Simulation summary

Al1 Sn3 V12 (Fm-3, cubic) was studied in GGA-PBEsol, where its electronic density of states near the Fermi level (within about 0.4 eV) equals 1.293 states/eV per atom, its VRH shear modulus G equals 27.54 GPa, its isotropic Young's modulus in the Voigt–Reuss–Hill (VRH) scheme equals 78.41 GPa, its maximum zone-centre phonon frequency ω_max of the modelled cell equals 389.6 cm^-1, its enthalpy of mixing ΔH_mix from the Pm-3n end members V3Sn and V3Al equals -10.12 meV per atom and its Poisson's ratio (Voigt–Reuss–Hill average) equals 0.424.
Within GGA-PBEsol, Sc2Fe3RuC2P2 (Cm) is found to have an electronic density of states near the Fermi level (within about 0.4 eV) of 0.541 states/eV per atom and an enthalpy of mixing ΔH_mix from the Cmcm end members ScFe2CP and ScRu2CP of 11.06 meV per atom.
Within HSE, Ag1 Au1 Ca2 (Fm-3m, cubic) is found to have an electronic density of states near the Fermi level (within about 0.4 eV) of 0.550 states/eV per atom.
Within r2SCAN-L, the neutral point defect V_S (next to 2 Ti and 1 W) in Mo1 S8 Ti1 W2 (Pmm2, orthorhombic) (24-atom cell) (remark: doubtful: the average over energy may be far from the value at the Fermi level itself, and can even change the other way) is found to have an electronic density of states near the Fermi level (within about 0.4 eV) of 0.173 states/eV per atom.
The point defect Hf_Nb (12-fold site) in B3 Nb2 (C2/c, monoclinic) (1 in 20) was studied in r²SCAN, where its electronic density of states near the Fermi level (within about 0.4 eV) equals 0.269 states/eV per atom.
The neutral point defect V_Hf (site 2 of 2) in As1 Hf4 N2 Sn1 (P-6m2, hexagonal) (32-atom cell) was studied in r²SCAN (remark: doubtful), where its electronic density of states near the Fermi level (within about 0.4 eV) equals 0.316 states/eV per atom.
Within r2SCAN+SOC, the neutral point defect V_Lu in Al1 Lu1 Pt1 (Pnma, orthorhombic) (24-atom cell) is found to have an electronic density of states near the Fermi level (within about 0.4 eV) of 0.423 states/eV per atom.
Nb-site vanadium in a sheet of Nb1 S2 (1 in 12) was studied in DFT-LDA, where its electronic density of states near the Fermi level (within about 0.4 eV) equals 0.514 states/eV per atom, its total spin moment m_s of the cell equals 0.002 μ_B and its largest local spin magnetic moment μ_spin equals 0.001 μ_B.
Within r²SCAN, the point defect Si_Ga (site 2 of 3) in Ga3 Hf1 Rh4 (P4/mmm, tetragonal) (1 in 12) is found to have an electronic density of states near the Fermi level (within about 0.4 eV) of 0.358 states/eV per atom.
The point defect Ag_In in Au4 In2 Pd1 (Cmmm, orthorhombic) (1 in 8) was studied in MS-B86bl, where its electronic density of states near the Fermi level (within about 0.4 eV) equals 0.348 states/eV per atom.
Al5 Cu1 Ti4 (P3m1, trigonal) was studied in r²SCAN, where its electronic density of states near the Fermi level (within about 0.4 eV) equals 0.686 states/eV per atom.
Within r2SCAN+SOC, the neutral point defect V_Pt in Pd8 Pt2 Sn1 (P-1, triclinic) (33-atom cell) is found to have an electronic density of states near the Fermi level (within about 0.4 eV) of 1.075 states/eV per atom.
N1 Sc2 Sn1 Ti1 (P4/mmm, tetragonal) was studied in SCAN+rVV10, where its electronic density of states near the Fermi level (within about 0.4 eV) equals 0.784 states/eV per atom.
Hf2 Rh1 Ti3 (R-3m, rhombohedral) was studied in optPBE-vdW, where its electronic density of states near the Fermi level (within about 0.4 eV) equals 1.220 states/eV per atom.
Within r²SCAN, Ag3 S4 Zr1 (P-43m, cubic) is found to have an electronic density of states near the Fermi level (within about 0.4 eV) of 0.703 states/eV per atom.
Within r2SCAN-L, the point defect Hf_Sc in Bi1 P1 Sc2 (R-3m, rhombohedral) (1 in 14) is found to have an electronic density of states near the Fermi level (within about 0.4 eV) of 0.383 states/eV per atom.
Within DFT-LDA, B4 Ga1 P5 (R3m, rhombohedral) (remark: doubtful: the average over energy may be far from the value at the Fermi level itself, and can even change the other way) is found to have an electronic density of states near the Fermi level (within about 0.4 eV) of 0.088 states/eV per atom.
The point defect Sn_Si in Au2 Si2 Y1 (I4/mmm, tetragonal) (1 in 10) was studied in GGA-PBEsol, where its electronic density of states near the Fermi level (within about 0.4 eV) equals 0.245 states/eV per atom.
Ag3 Au1 Pt2 (P-3m1, trigonal) was studied in GGA-PBEsol, where its electronic density of states near the Fermi level (within about 0.4 eV) equals 0.372 states/eV per atom, its VRH shear modulus G equals 57.86 GPa, its isotropic Young's modulus in the Voigt–Reuss–Hill (VRH) scheme equals 156.8 GPa, its C11 equals 306.4 GPa, its C12 equals 135.3 GPa and its C13 equals 121.7 GPa.
The point defect Ba_Rb in Ag1 F6 Pd1 Rb2 (I4/mmm, tetragonal) (1 in 6) was studied in HSE (remark: doubtful: a missing or small moment may come from starting with too little spin, or none), where its electronic density of states near the Fermi level (within about 0.4 eV) equals 0.163 states/eV per atom.
Within GGA-PBEsol, the point defect Pd_As in As1 Cu3 S4 (Pmn21, orthorhombic) (1 in 4) is found to have an electronic density of states near the Fermi level (within about 0.4 eV) of 0.362 states/eV per atom.
Within r²SCAN, Cu2 Pd1 Sn1 (Pmn21, orthorhombic) is found to have an electronic density of states near the Fermi level (within about 0.4 eV) of 0.338 states/eV per atom.
The neutral point defect V_P in Al5 N4 P1 (I-4m2, tetragonal) (50-atom cell) was studied in HSE, where its electronic density of states near the Fermi level (within about 0.4 eV) equals 0.115 states/eV per atom.
Within HSE, the neutral point defect V_Si in Ge3 Mo2 Si1 (Cm, monoclinic) (36-atom cell) is found to have an electronic density of states near the Fermi level (within about 0.4 eV) of 0.326 states/eV per atom.
Within vdW-DF2, Rh3 W1 (P63/mmc, hexagonal) is found to have an electronic density of states near the Fermi level (within about 0.4 eV) of 0.736 states/eV per atom.
The neutral point defect V_Nb in Hf2 N4 Nb1 Zr1 (P4/mmm, tetragonal) (32-atom cell) was studied in GGA-PBEsol, where its electronic density of states near the Fermi level (within about 0.4 eV) equals 0.331 states/eV per atom.
A neutral V vacancy in VF3 (Pm-3m) (32-atom cell) was studied in GGA-PBEsol, where its electronic density of states near the Fermi level (within about 0.4 eV) equals 0.458 states/eV per atom, its degree of spin polarisation around E_F equals 99.41 %, its total spin moment m_s of the cell equals 11 μ_B and its largest local spin magnetic moment μ_spin equals 1.617 μ_B.
Ag1 La2 Pd4 Sb3 (C222, orthorhombic) was studied in optB88-vdW, where its electronic density of states near the Fermi level (within about 0.4 eV) equals 0.445 states/eV per atom.
Within r²SCAN, the neutral point defect V_Ta in Mn1 Ta2 (I4/mmm, tetragonal) (27-atom cell) is found to have an electronic density of states near the Fermi level (within about 0.4 eV) of 0.656 states/eV per atom.
Within HSE, the neutral point defect Ge_Au (site 3 of 3) in Al1 Au4 Ba2 Ge3 (P-4m2, tetragonal) (30-atom cell) is found to have an electronic density of states near the Fermi level (within about 0.4 eV) of 0.359 states/eV per atom.
The point defect Lu_Ti (site 3 of 3) in Ba2 O13 Ti6 (C2/m, monoclinic) (1 in 12) was studied in GGA-PBEsol, where its electronic density of states near the Fermi level (within about 0.4 eV) equals 0.295 states/eV per atom.
The neutral point defect V_Pd in Fe1 Pd1 Pt6 (P4/mmm, tetragonal) (32-atom cell) was studied in GGA-PBEsol, where its electronic density of states near the Fermi level (within about 0.4 eV) equals 1.055 states/eV per atom, its degree of spin polarisation around E_F equals -7.41 % and its largest local spin magnetic moment μ_spin equals 3.307 μ_B.